DFT results

Calculations on Zr₆Cr (#148) with PET-OMat-S (machine-learned potential) yield a formation energy from the elements of 0.14 eV per atom.
Calculations on LiCu₈ (#139) with MS-B86bl (remark: doubtful: it includes the strain energy of another functional's geometry) yield a formation energy from the elements of -0.01 eV per atom.